r2SCAN+rVV10 run on AsKMn [P4/nmm] finished: average on-site IFC (K) = 38 N/m, average on-site IFC (Mn) = 96 N/m, average on-site IFC (As) = 106 N/m
r²SCAN run on NiSb2 [Pnnm] finished: average on-site IFC (Ni) = 147 N/m, average on-site IFC (Sb) = 126 N/m
r2SCAN+U run on CoK4O4 [P4_2/nmc] finished: average on-site IFC (K) = 47 N/m, average on-site IFC (Co) = 429 N/m, average on-site IFC (O) = 140 N/m
r²SCAN run on gallium(III) phosphite [P6_3/m] finished: average on-site IFC (Ga) = 295 N/m, average on-site IFC (H) = 162 N/m, average on-site IFC (P) = 992 N/m, average on-site IFC (O) = 369 N/m
r²SCAN run on I3NaO8 [P-4] finished: average on-site IFC (Na) = 40 N/m, average on-site IFC (I) = 559 N/m, average on-site IFC (O) = 209 N/m
r²SCAN run on Nb4Se8Si [R3m] finished: average on-site IFC (Nb) = 236 N/m, average on-site IFC (Si) = 178 N/m, average on-site IFC (Se) = 145 N/m
r²SCAN run on SrTm2O4 [Pnma] finished: average on-site IFC (Sr) = 125 N/m, average on-site IFC (Tm) = 259 N/m, average on-site IFC (O) = 156 N/m
r2SCAN+U run on Mn2Na14O9 [P-3] finished: average on-site IFC (Na) = 68 N/m, average on-site IFC (Mn) = 165 N/m, average on-site IFC (O) = 110 N/m